Co2NiCu3 [P3m1, no. 156]
functional: SCAN+rVV10
DOS near EF (about ±0.2 eV): 0.620 states/eV per atom
degree of spin polarisation around EF: -52.19 %
maximum site-projected spin moment: 1.926 Bohr magnetons

(11-20) VNbCSn surface [P-6m2, no. 187], 4.7 Å thick
functional: HSE12
workfunction: 3.9 eV

Rh2Zn [I4/mmm], Mg substituting for Zn, 1 in 9
functional: GGA-PBEsol
cell parameter a: 2.712 Å
c lattice constant: 11.02 Å
average distance from the dopant site to its 12 nearest neighbors: 2.691 Å
change in cell volume per atom: 0.794 %

Zr3IrRh2Zn3 [P31m], neutral N interstitial, 27-atom cell, from the pure elements
functional: GGA-PBEsol
energy of formation: -1.3 eV

Cs2Ca2H2Cl3F [Fmmm]
functional: GGA-PBEsol
K0: 30 GPa

(001) Sc3GeTe2 surface [Fddd, no. 70], 18.0 Å thick
functional: GGA-PBEsol
E_surf: 1.4 J/m²

Al3B3P4As2 [Cm], In substituting for Al (site 1 of 3), 1 in 6
functional: PET-OMat-S (machine-learned potential)
substitutional energy: 1.3 eV

(100) Ag8Al surface [I4/mmm, no. 139], 17.1 Å thick
functional: r²SCAN
mean nearest-neighbour distance: 2.821 Å
vertical distance between the film's topmost and bottommost nuclei: 15.65 Å
smallest interatomic separation: 2.772 Å

(100) TaVSi surface [P4/nmm, no. 129], 8.8 Å thick
functional: r²SCAN+SOC
workfunction: 4.4 eV

Ba2MgPtO6 [Fm-3m, no. 225], neutral Ba vacancy defect, 30-atom cell, chemical potentials of the pure elements
functional: HSE
remark: doubtful: it includes the strain energy of another functional's geometry
energy of formation: 10.0 eV

RbKAgAs [P21/m, no. 11]
functional: MACE-MPA-0 (machine-learned potential)
formation energy per atom: -0.4 eV per atom

Ge4C [C2/m], (110) surface, 3.6 Å film
functional: HSE
remark: doubtful
electron affinity: 4.5 eV

Pt6PdSn [P4/mmm]
functional: GGA-PBEsol
DOS near EF (about ±0.4 eV): 0.994 states/eV per atom

K2NaSbCl6 [R3], Ra substituting for K (site 2 of 2), 1 in 8
functional: HSE
computed largest gap near EF: 3.502 eV
computed energy gap between occupied and unoccupied states: 0.022 eV
total magnetization of the cell: 1 Bohr magnetons
maximum site-projected spin moment: 0.188 Bohr magnetons

(100) SrRh2Sn2 surface [I4/mmm, no. 139], 6.6 Å thick
functional: r²SCAN
DOS near EF (about ±0.2 eV): 0.618 states/eV per atom

La4O [R-3m, no. 166], Lu incorporated on the La sublattice (12-fold site), 1 out of 28
functional: r²SCAN
DOS near EF (about ±0.4 eV): 1.048 states/eV per atom